Calculated properties

We ran r2SCAN meta-GGA on YbNi$_{3}$Ga$_{2}$ (P6/mmm, no. 191) and found that its bare plasma frequency ω$_{pl}$ is 3.60 eV, its r.m.s. Fermi speed is 2.88 ×10⁵ m/s, its resistivity–mean free path product (ρλ) is 15.5 ×10⁻¹⁶ Ω m², its ħω_p,min is 2.01 eV, its largest principal value of ω$_{p}$ is 5.56 eV and its best-axis ρλ is 7.10 ×10⁻¹⁶ Ω m². We ran r²SCAN+rVV10 on MnMo$_{2}$Se$_{4}$S$_{2}$ (Cc, no. 9) and found that its hydrostatic pressure coefficient of the energy gap is -36.2 meV/GPa, its calculated dE_g/d ln V is 1.31 eV, its calculated volume deformation potential of the minimum direct band gap is 1.91 eV, its d ln M/d ln V is 0.38 and its bulk modulus −V(∂P/∂V) is 36.2 GPa.